Computed values

With r²SCAN, we obtain for Cu₂TlSe₂ [I4/mmm] (+3% uniaxial deformation along [100], cell otherwise fixed) a mean distance to the nearest neighbour of 2.653 Å, a shortest distance from Se to its first shell of neighbours of 2.450 Å and a longest distance from Se to its first shell of neighbours of 2.470 Å. Calculations on HgZn₃S₄ [P3m1] (+1.5% biaxial strain in (0001), no Poisson relaxation) with PBE yield a mean distance to the nearest neighbour of 2.398 Å, a shortest distance from S to its first shell of neighbours of 2.363 Å and a longest distance from S to its first shell of neighbours of 2.570 Å. Calculations on BaHfInSi₂ [Cmmm] (using the BaHfInGe₂ cell parameters) with PBE yield a mean distance to the nearest neighbour of 2.817 Å and a mean distance from the Si site to its first shell of neighbours of 2.732 Å. With r²SCAN, we obtain for HfTa₂NbC₄ [P2/m] (sheared by +4.5% between the [010] and [001] axes) a mean distance to the nearest neighbour of 2.217 Å. With PBE, we obtain for Mg4Se3S [Pm-3m] (+3.6% shear strain between [001] and [110]) a mean distance to the nearest neighbour of 2.719 Å, a shortest distance from Se to its first shell of neighbours of 2.719 Å and a longest distance from Se to its first shell of neighbours of 2.719 Å. With PBE, we obtain for a nanosheet of MnGaAlS₄ (in-plane uniaxial ε = +3%, ⊥ shortest lattice translation) a mean distance to the nearest neighbour of 2.325 Å, a height between the outermost atoms of 9.107 Å, a shortest distance from Al to its first shell of neighbours of 2.202 Å, a longest distance from Al to its first shell of neighbours of 2.371 Å and a transverse strain in the plane of -1.146 %. Calculations on a nanosheet of vanadium disulfide with PBEsol yield a mean distance to the nearest neighbour of 2.331 Å, a height between the outermost atoms of 2.950 Å, a lattice constant a of 3.126 Å and a mean distance from the S site to its 3 nearest neighbours of 2.331 Å. With PBE, we obtain for scandium aluminate [Cm] (using the ScGaO₃ cell parameters) a mean distance to the nearest neighbour of 1.934 Å and a mean distance from the Al site to its first shell of neighbours of 1.944 Å.